Formula & Symmetry & Case & Functional & Remark & Result & lab value \\
\hline
Ge3SiO8 & Immm & -2.4% uniaxial strain along [100] & rigid-ion Morse (force field) & - & strain energy E$_s$ 8.136 meV per atom; tension-positive uniaxial stress -12.13 GPa & - \\
theta-Al$_2$O$_3$ & - & - & HSE06@PBE & - & theoretical band gap 6.47 eV & band gap = 7.4 eV (θ) \\
tetragonal Pd$_5$TlAs & P4/mmm & +2% uniaxial strain parallel to [100] & GGA-PBEsol & - & DOS within ~0.2 eV of E$_F$ 0.157 states/eV per atom; strain energy E$_s$ 2.240 meV per atom; tension-positive uniaxial stress 2.242 GPa & - \\
trigonal CdZn$_2$Sb$_2$ & P$\bar{3}$m1 & - & GGA-PBEsol & - & average volume per atom 22.9 Å³/atom & - \\
hexagonal InTe & P$\bar{6}$m2 & - & PBE+D3(BJ) & - & mass per unit volume 5.720 g/cm³; mean distance to the closest neighbouring atom 2.825 angstrom; unit-cell edge length a 4.323 angstrom; c-axis length 17.39 angstrom; average nearest-neighbor distance at the 3-coordinate Te site 2.861 angstrom & InTe (tetragonal, I4/mcm): density = 6.29 g/cm³ \\
rhombohedral Hg$_2$PBr & R3m & - & SevenNet-l3i5 (machine-learned potential) & - & G$_{Hill}$ 5.31 GPa; Hill-averaged Young's modulus 13.80 GPa; elastic modulus C$_{11}$ 51.08 GPa; elastic modulus C$_{12}$ 25.86 GPa; elastic modulus C$_{13}$ 2.92 GPa; elastic modulus C$_{33}$ 4.13 GPa & - \\
CuBr-IV & P4/nmm & +0.75% biaxial strain in the (001) plane & PBE+D4 & doubtful: the cell may not be fully relaxed & theoretical band gap 0.91 eV & unstrained CuBr (phase not stated): band gap = 3.07 eV (low temperature, exciton energy plus binding energy, exciton spectroscopy) \\
hexagonal InSn & P6$_3$/mmc & - & PET-MAD-S 1.6 (machine-learned potential) & - & average volume per atom 28.9 Å³/atom & - \\
tetragonal HfNbC$_2$ & P4/mmm & +0.8% equibiaxial strain in (100) & GGA-PBE & - & c-axis length 4.589 angstrom; mass per unit volume 10.23 g/cm³; mean distance to the closest neighbouring atom 2.286 angstrom; minimum first-shell coordination distance d$_{min}$ of C 2.286 angstrom; distance from C to its farthest first-shell neighbor 2.295 angstrom; relative change in the (100) interplanar spacing -0.414 % & - \\
cubic Co$_3$AlB & Pm$\bar{3}$m & - & GGA-PBE & - & mass per unit volume 6.680 g/cm³; mean distance to the closest neighbouring atom 2.038 angstrom; unit-cell edge length a 3.764 angstrom; average nearest-neighbor distance at the 2-coordinate Co site 1.882 angstrom & - \\
tetragonal MnMg$_2$S$_3$ & I$\bar{4}$m2 & - & HSE & - & total magnetic moment per atom 0.00 μB per atom & - \\
TaInPCl & - & sheet & LDA & doubtful & E$_{vac}$ − E$_{VBM}$ 4.32 eV & - \\
tetragonal Sr$_2$TiSnO$_6$ & P4/mmm & at p = 4 GPa & WC & - & average volume per atom 12.5 Å³/atom & - \\
orthorhombic FeCoNi$_2$B$_2$ & Fmm2 & strained +1.5% in shear between [100] and [010] & LDA & - & total magnetic moment per atom 0.57 μB per atom & - \\
monoclinic ordered In$_{0.5}$Ga$_{0.5}$N & Cm & +3% uniaxial strain parallel to [100] & PET-OMat-S (machine-learned potential) & - & average volume per atom 14.0 Å³/atom & - \\
monoclinic W$_2$MoReTe$_8$ & Pm & at p = 2 GPa & LDA & - & theoretical band gap 0.00 eV & - \\
cubic Na$_3$SbSe$_4$ & - & -2.4% equibiaxial strain in (001) & MS2 & - & theoretical lowest direct bandgap 1.302 eV & - \\
tetragonal VMo$_4$Si$_{10}$ & I4/mmm & - & PET-OMAD-S (machine-learned potential) & - & average volume per atom 13.1 Å³/atom & - \\
tetragonal ordered AlP$_{0.5}$Sb$_{0.5}$ & P$\bar{4}$m2 & +1.2% uniaxial strain parallel to [100] & GW (G₀W₀@PBE) & - & theoretical lowest direct bandgap 1.170 eV & - \\
tetragonal ScZrMnCo & P4mm & - & LDA & doubtful: it includes the strain energy of another functional's geometry & formation energy from the elements -0.17 eV atom⁻¹ & - \\
Ga3AlO6 & Cm & +3% shear strain between [100] and [010] & GGA-PBE & - & average electron effective mass 0.26 m_e & - \\
cubic K$_3$MoI$_6$ & Fm$\bar{3}$m & - & MACE-MPA-0 (machine-learned potential) & - & average volume per atom 46.2 Å³/atom & - \\
rutile SnO$_2$ & - & under biaxial strain of +1.6% in the (001) plane, other dimensions fixed & r²SCAN & - & mean distance to the closest neighbouring atom 2.077 angstrom; minimum first-shell coordination distance d$_{min}$ of Sn 2.077 angstrom; distance from Sn to its farthest first-shell neighbor 2.096 angstrom & - \\
orthorhombic FeIrP & Amm2 & - & MACE-MPA-0 (machine-learned potential) & - & formation energy from the elements -0.37 eV atom⁻¹ & - \\